DD-PBE0 on HSE06 geometries run on θ-Al2O3 (C2/m), Mg on Al's site next to Mg on Al's site, charge +1, spin 3/2, on the Al site with 4 O at a mean 1.77 Å and the Al site with 6 O at a mean 1.93 Å, about C1 symmetry, nucleus: O with 2 Al at 1.82 to 1.92 Å and 1 Mg at 1.93 Å, 3.1 Å from the atom with the most spin finished: isotropic ¹⁷O hyperfine coupling a = -21.5 MHz, axial ¹⁷O hyperfine coupling b (A∥ = a + 2b) = -37.8 MHz, quadrupole coupling eQVzz/h of ¹⁷O = -11.6 MHz, net spin on the atom (in its Voronoi cell) = 0.713 electrons
optB86b-vdW on r²SCAN geometries run on cubic trimolybdenum silicide (Pm-3n, cubic), Be impurity, element-rich limits at μi = μi(pure element) or where a vacancy formation energy reaches zero, other compounds neglected (remark: not checked against measurements) finished: equilibrium activation energy of diffusion as an interstitial, from its most stable site (Mo-rich) = 4.77 eV, equilibrium activation energy of diffusion as an interstitial, from its most stable site (Si-rich) = 3.55 eV
r2SCAN run on 2H-tungsten diselenide, H-vacancy pair (H(i)–v(W)), 2H polytype, at the measured lattice, charge -2, Cs but nearly C2v symmetry, local vibrational mode: the 2nd highest of 3, an asymmetric W-H-W stretch finished: isotope shift of the harmonic wavenumber (D in place of the defect's H) = -345.9 cm-1, harmonic H/D wavenumber ratio (D in place of the defect's H) = 1.411
r²SCAN ΔSCF on HSE06 geometries run on Si3N4 on polar Al0.25Ga0.75N surfaces, Si atom (bonded to 4 N at 1.71 to 1.78 Å; 3.4 Å from the defect's centre; 3.2 Å into the amorphous Si3N4 from the interface at the N face (000-1) of Al0.25Ga0.75N) at an N vacancy (charge +3; 4.0 Å into the amorphous Si3N4 from the interface at the N face (000-1) of Al0.25Ga0.75N) in a stack (remark: atoms' shifts narrowly missed their lab check; one small model of the interface; the frozen core made Si's shifts 12% too large in test molecules) finished: core-level Si 2p binding-energy shift (relative to the same atom without the defect) = 1.69 eV
DD-r²SCAN run on rutile tin dioxide, Bi substituting for Sn, global-minimum configuration found for each charge state (remark: not checked against measurements) finished: transition level above valence band (+1/0) = 3.16 eV, pressure coefficient of the transition level's height above the valence band (+1/0) = 38 meV/GPa, pressure coefficient of the transition level's depth below the conduction band (+1/0) = 15 meV/GPa
PW6B95-D3(BJ)//ωB97X-D3(BJ) run on gas-phase abstraction Rh(MeCp)(chd) + CH3 → Rh(cyclo[CH2CHCHCHCHCH])(MeCp) + CH4, chd: 1,3-cyclohexadiene (remark: the same calculation in ωB97M-V missed its lab check on activation energies) finished: activation enthalpy at 298 K (from separated reactants, doublet path) = 19.4 kJ/mol
r2SCAN run on cubic niobium carbide (Fm-3m, cubic), V_C–O complex, O coordinated by 6 Nb finished: Bader charge of O = -1.41 e, Bader volume of O = 11.2 Å³
RPBE//rev-vdW-DF2 run on elementary step HCOOH* ⟶ CHOH* + O* on a Ru(0001) surface precovered with 4-isopropyltoluene at 0.6 nm⁻², 1.59 nm² cell, cymene: p-cymene (remark: an adsorbed state may be short-lived) finished: reverse activation barrier from the separately adsorbed products = 0.95 eV